First-principles data

hexagonal aluminum nitride [P63mc] (wurtzite structure, in shear on (11-20) along [0001], other stresses relaxed) was studied in PBEsol (remark: past the first instability in r2SCAN), where its τ_true at shear strain γ = 28% equals 24.2 GPa, its τ_true at shear strain γ = 29.8% equals 23.8 GPa and its τ_true at shear strain γ = 31.5% equals 21.7 GPa.
An ordered alloy with C on 1 of 8 Ga sites in gallium arsenide [F-43m] (neutral Ga7CAs8 cell of symmetry F-43m, in shear on (111) along [11-2], other stresses relaxed) was studied in PBEsol, where its τ_true at shear strain γ = 1.4% equals 0.44 GPa, its τ_true at shear strain γ = 3.5% equals 1.05 GPa, its τ_true at shear strain γ = 7% equals 1.96 GPa, its τ_true at shear strain γ = 10.5% equals 2.72 GPa, its τ_true at shear strain γ = 14% equals 3.28 GPa and its τ_true at shear strain γ = 17.5% equals 3.65 GPa.
An ordered alloy with Ge on 1 of 8 Si sites in Si [Fd-3m] (neutral Si7Ge cell of symmetry P-43m, in shear on (111) along [11-2], other stresses relaxed) was studied in r2SCAN, where its τ_true at shear strain γ = 21% equals 7.94 GPa, its τ_true at shear strain γ = 24.5% equals 8.36 GPa, its τ_true at shear strain γ = 28% equals 8.67 GPa, its τ_true at shear strain γ = 31.5% equals 8.87 GPa, its τ_true at shear strain γ = 35% equals 8.84 GPa and its τ_true at shear strain γ = 38.5% equals 8.96 GPa.
cubic carbon [Fd-3m] (in shear on (110) along [1-10], other stresses relaxed) was studied in r2SCAN, where its τ_true at shear strain γ = 21% equals 97.9 GPa, its τ_true at shear strain γ = 24.5% equals 110.9 GPa, its τ_true at shear strain γ = 28% equals 121.3 GPa, its τ_true at shear strain γ = 31.5% equals 129.4 GPa, its τ_true at shear strain γ = 35% equals 135.5 GPa and its τ_true at shear strain γ = 38.5% equals 138.9 GPa.
Within r2SCAN, cubic rhodium metal [Fm-3m] (in shear on (111) along [1-10], other stresses relaxed) is found to have a τ_true at shear strain γ = 17.5% of 13.6 GPa.
Within r2SCAN, cubic indium phosphide [F-43m] (under a constant hydrostatic tension of 2 GPa, in shear on (111) along [11-2], other stresses relaxed, stress and strain counted from the hydrostatic state) is found to have a τ_true at shear strain γ = 1.4% of 0.37 GPa, a τ_true at shear strain γ = 3.5% of 0.90 GPa, a τ_true at shear strain γ = 7% of 1.69 GPa, a τ_true at shear strain γ = 10.5% of 2.38 GPa, a τ_true at shear strain γ = 14% of 2.97 GPa and a τ_true at shear strain γ = 17.5% of 3.47 GPa.
Within r2SCAN, rhombohedral aluminum oxide [R-3c] (corundum-type structure, in shear on (0001) along [2-1-10], other stresses relaxed) is found to have a τ_true at shear strain γ = 1.4% of 2.10 GPa, a τ_true at shear strain γ = 3.5% of 5.22 GPa, a τ_true at shear strain γ = 7% of 10.1 GPa, a τ_true at shear strain γ = 10.5% of 14.4 GPa, a τ_true at shear strain γ = 14% of 17.7 GPa and a τ_true at shear strain γ = 17.5% of 19.2 GPa.
Within PBEsol, hexagonal zinc oxide [P63mc] (wurtzite structure, in shear on (10-11) along [-12-10], other stresses relaxed) is found to have a τ_true at shear strain γ = 1.4% of 0.54 GPa, a τ_true at shear strain γ = 3.5% of 1.35 GPa, a τ_true at shear strain γ = 7% of 2.67 GPa, a τ_true at shear strain γ = 10.5% of 3.94 GPa, a τ_true at shear strain γ = 14% of 5.10 GPa and a τ_true at shear strain γ = 17.5% of 6.15 GPa.
cubic germanium [Fd-3m] (in shear on (110) along [001], other stresses relaxed) was studied in PBEsol, where its τ_true at shear strain γ = 1.4% equals 0.82 GPa, its τ_true at shear strain γ = 3.5% equals 2.05 GPa, its τ_true at shear strain γ = 7% equals 4.02 GPa, its τ_true at shear strain γ = 10.5% equals 5.81 GPa, its τ_true at shear strain γ = 14% equals 7.57 GPa and its τ_true at shear strain γ = 17.5% equals 8.91 GPa.
Within r2SCAN, cubic aluminum arsenide [F-43m] (in shear on (111) along [1-10], other stresses relaxed) is found to have a τ_true at shear strain γ = 21% of 6.15 GPa, a τ_true at shear strain γ = 24.5% of 6.75 GPa, a τ_true at shear strain γ = 28% of 7.24 GPa, a τ_true at shear strain γ = 31.5% of 7.56 GPa, a τ_true at shear strain γ = 35% of 7.64 GPa and a τ_true at shear strain γ = 38.5% of 7.38 GPa.
Within PBEsol, hexagonal zirconium diboride [P6/mmm] (AlB2-type structure, in shear on (11-20) along [0001], other stresses relaxed) is found to have a τ_true at shear strain γ = 1.4% of 3.73 GPa, a τ_true at shear strain γ = 3.5% of 9.28 GPa, a τ_true at shear strain γ = 7% of 18.2 GPa, a τ_true at shear strain γ = 10.5% of 26.6 GPa, a τ_true at shear strain γ = 14% of 34.2 GPa and a τ_true at shear strain γ = 17.5% of 40.7 GPa.
cubic iridium [Fm-3m] (in shear on (001) along [100], other stresses relaxed) was studied in PBEsol (remark: past the first instability in r2SCAN), where its τ_true at shear strain γ = 12.2% equals 27.4 GPa, its τ_true at shear strain γ = 14% equals 28.0 GPa, its τ_true at shear strain γ = 15.8% equals 27.5 GPa and its τ_true at shear strain γ = 17.5% equals 25.4 GPa.
Within RPBE, tetragonal tungsten disilicide [I4/mmm] (C11b structure, under a constant hydrostatic pressure of 4 GPa, in shear on (110) along [1-11], other stresses relaxed, stress and strain counted from the hydrostatic state) is found to have a τ_true at shear strain γ = 21% of 27.3 GPa, a τ_true at shear strain γ = 24.5% of 27.8 GPa and a τ_true at shear strain γ = 28% of 27.1 GPa.
Within r2SCAN, cubic STO [Pm-3m] (cubic perovskite structure, in shear on (110) along [1-10], other stresses relaxed) (remark: in r2SCAN the structure is unstable, or nearly so, even before it's strained) is found to have a τ_true at shear strain γ = 21% of 20.4 GPa, a τ_true at shear strain γ = 24.5% of 21.9 GPa, a τ_true at shear strain γ = 28% of 22.8 GPa, a τ_true at shear strain γ = 31.5% of 23.3 GPa, a τ_true at shear strain γ = 35% of 23.2 GPa and a τ_true at shear strain γ = 38.5% of 22.7 GPa.
Within r2SCAN, CeO2 [Fm-3m] (fluorite-type structure, in shear on (111) along [11-2], other stresses relaxed) (remark: past the first instability in r2SCAN) is found to have a τ_true at shear strain γ = 21% of 14.3 GPa, a τ_true at shear strain γ = 24.5% of 15.8 GPa, a τ_true at shear strain γ = 28% of 16.5 GPa, a τ_true at shear strain γ = 31.5% of 16.2 GPa and a τ_true at shear strain γ = 35% of 13.4 GPa.
cubic tungsten [Im-3m] (under a constant hydrostatic pressure of 4 GPa, in shear on (112) along [-1-11], other stresses relaxed, stress and strain counted from the hydrostatic state) was studied in PBEsol, where its τ_true at shear strain γ = 1.4% equals 2.34 GPa, its τ_true at shear strain γ = 3.5% equals 5.78 GPa, its τ_true at shear strain γ = 7% equals 10.9 GPa, its τ_true at shear strain γ = 10.5% equals 15.1 GPa, its τ_true at shear strain γ = 14% equals 17.8 GPa and its τ_true at shear strain γ = 17.5% equals 18.9 GPa.